{"compound": "CuAgAu2Ga4O8", "space_group": "C2/m", "method": "PBEsol", "reciprocal of the direction-averaged inverse hole effective mass [mₑ]": 0.370, "isotropic shear modulus μ (Hill approximation) [GPa]": 59.44, "VRH Young's modulus [GPa]": 159.3, "max. Γ phonon freq. (computed cell) [cm-1]": 679.5, "ΔE_mix vs. R-3m AgAu3Ga4O8 and R-3m Cu3AgGa4O8 [meV per atom]": 1.149, "Voigt-Reuss-Hill Poisson ratio ν_VRH": 0.340}
{"compound": "tetragonal CeCu2Si2", "space_group": "I4/mmm, No. 139", "system": "(100) surface plane, 6.0 Å thick film", "method": "LDA", "DOS within ~0.2 eV of EF [states/eV per atom]": 2.762}
{"compound": "Rb2WClI2Br3", "space_group": "Fmm2", "method": "optB88-vdW", "theoretical E_gap [eV]": 0.0}
{"compound": "tetragonal LiMgBN2", "space_group": "I-4m2, No. 119", "system": "(100) surface plane, 11.3 Å thick film", "method": "PBEsol", "CBM depth below vacuum [eV]": 2.3}
{"compound": "tetragonal ordered CaSnAs0.5P0.5", "space_group": "P4mm, No. 99", "system": "(110) surface plane, 11.8 Å thick film", "method": "WC", "remark": "doubtful: it includes the strain energy of another functional's geometry", "surface energy γ [J m⁻²]": 0.5}
{"compound": "monoclinic Y5S6", "space_group": "C2/m, No. 12", "method": "HISS", "DOS within ~0.4 eV of EF [states/eV per atom]": 0.305}
{"compound": "tetragonal gold monochloride", "space_group": "I4_1/amd, No. 141", "method": "HSE06", "theoretical largest spacing between adjacent energy levels near the Fermi level [eV]": 3.272, "theoretical gap between the highest occupied and lowest unoccupied levels [eV]": 3.272}
{"compound": "tetragonal CrMn2Pt", "space_group": "P4/mmm, No. 123", "system": "Cu substituting for Mn (CuMn), 25% Cu substitution", "method": "PBEsol+DMFT", "maximum PM-phase persistent d-shell moment [μB]": 3.271, "largest equal-time local magnetic moment of any d shell [μB]": 3.586}
{"compound": "CdHg7Te8", "space_group": "Cm", "system": "Se substituting for Te (site 3 of 8), 1 in 24", "method": "HSE06", "theoretical gap between the highest occupied and lowest unoccupied levels [eV]": 0.044}
{"compound": "TaIrZn2", "space_group": "F-43m", "system": "(110) surface, 10.9 Å film", "method": "r2SCAN", "surface energy γ [J m⁻²]": 2.0}
{"compound": "orthorhombic Ru3Rh2CoAl6", "space_group": "Immm, No. 71", "system": "(001) surface plane, 6.3 Å thick film", "method": "r2SCAN", "DOS within ~0.2 eV of EF [states/eV per atom]": 0.514}
{"compound": "hexagonal Ru7Rh5", "space_group": "P-6m2, No. 187", "method": "WC", "DOS within ~0.4 eV of EF [states/eV per atom]": 1.028}
{"compound": "monoclinic cesium tetraiodoferrate(III)", "space_group": "P2_1/c, No. 14", "system": "S substituting for I (SI) (site 4 of 4), on 1 of 16 sublattice sites", "method": "r2SCAN", "remark": "not the ground state", "average distance from the dopant atom to the nearest neighboring atom [Å]": 2.122, "atomic volume change ΔΩ/Ω0 [%]": -0.200}
{"compound": "monoclinic gallium sesquisulfide", "space_group": "Cc, No. 9", "system": "Pb substituting for Ga (PbGa) (site 2 of 2), on 1 of 12 sublattice sites", "method": "LDA", "net μ_spin per cell [μB]": 0.995, "largest single-site spin moment (m_max) [μB]": 0.311}
{"compound": "chalcopyrite zinc tin arsenide", "system": "Au substituting for Sn (AuSn), 10% Au substitution", "method": "MS1", "remark": "doubtful: the moment doesn't fit the electron count, so bands are partly filled on this k-mesh", "net μ_spin per cell [μB]": 0.749, "largest single-site spin moment (m_max) [μB]": 0.101}
{"compound": "triclinic silicon dioxide", "space_group": "P1, No. 1", "system": "Pd substituting for Si (PdSi) (site 2 of 4), on 1 of 8 sublattice sites", "method": "PET-OMat-S (machine-learned potential)", "energy of substitution [eV]": 10.2}